Calculated properties

Calculations on Si substituting for Al at the Σ5 (310)[001] symmetric tilt grain boundary in θ-CuAl2 (substituting for Al 2.2 Å from the boundary plane, one solute atom per 0.91 nm²) with DFT-r2SCAN (remark: not checked against measurements) yield a segregation energy E_seg (zero: solute substituting in bulk CuAl2, negative: bound) of 0.07 eV.